Within r²SCAN, an O-for-Si substitution ($\mathrm{O_{Si}}$) in FeSi-type RuSi [P2$_{1}$3, #198] is found to have a Bader charge of the O atom in charge state 0 of -0.87 e.
Within rev-vdW-DF2, the reaction Rh(MeCp)(chd)* → Rh(MeCp)* + chd* on Rh(211) (chd: 1,3-cyclohexadiene) (remark: this method puts whole depositions too far uphill) is found to have a reaction energy with each species adsorbed separately of -2.14 eV.